compound	space group	functional	calculated Eg [eV]
monoclinic barium yttrium selenide BaY2Se4	P2/m, monoclinic	HSEsol	1.86
trigonal bismuth iridium bromide BiIrBr	P-3m1, trigonal	HSE06 hybrid DFT	1.42